Compound	Symmetry	System	Functional	Remark	Result
(10$\bar{1}$1) IrRh$_{2}$In$_{4}$ surface	R$\bar{3}$m, rhombohedral	thickness t = 11.5 Å	PBEsol	-	work function 4.22 eV
Cd$_{2}$Sn$_{4}$Zn$_{2}$O$_{7}$N	P1, triclinic	distant pair	B3LYP	-	calculated widest gap near the Fermi level 0.950 eV; calculated gap between filled and empty levels 0.950 eV
La3TiAlS7	P63	-	OFR2	-	largest spin moment on one atom 1.249 μB
(100) Ir$_{5}$Rh$_{4}$ surface	I4/mmm, tetragonal	thickness t = 8.1 Å	optB88-vdW	-	calculated band gap 0.00 eV
Mn$_{4}$Ir$_{2}$Rh$_{4}$Pt$_{2}$AlGa$_{3}$	Fmm2, orthorhombic	-	r2SCAN	doubtful: it includes the strain energy of another functional's geometry	formation energy -0.71 eV/atom
HfNb$_{2}$Ti$_{3}$C$_{6}$	C2/m, monoclinic	-	r2SCAN	-	lattice constant a 5.439 Å; lattice constant b 9.426 Å; lattice constant c 5.413 Å
MgCdZnSe3	Cm	neutral Se vacancy (next to 2 Cd, 1 Mg and 1 Zn), 36-atom cell, from the pure elements	HSE06	doubtful: it includes the strain energy of another functional's geometry	formation energy 3.15 eV
La4PdPSe2	P2/m	-	HISS	-	volume 28.2 Å³/atom
Zr$_{2}$N$_{2}$Te	P$\bar{3}$m1, trigonal	$\mathrm{Vac_{N}}^{0}$, 30-atom cell, chemical potentials of the pure elements	HSE06	doubtful: it includes the strain energy of another functional's geometry	formation energy 2.99 eV
SrFeCoSi2	-	(100) film, about 12 Å thick, with Eu for the outermost Sr	r2SCAN	doubtful	density of states within about 0.2 eV of the Fermi level 0.759 states/eV per atom; spin polarisation near the Fermi level 13.39 %; largest spin moment on one atom 6.849 μB
Y$_{2}$HfO$_{5}$	Cmcm, orthorhombic	-	PBEsol	-	volume 15.2 Å³/atom
Ni$_{6}$CoCu$_{2}$In$_{6}$	R$\bar{3}$, rhombohedral	-	PET-OMat-S (machine-learned potential)	-	volume 16.2 Å³/atom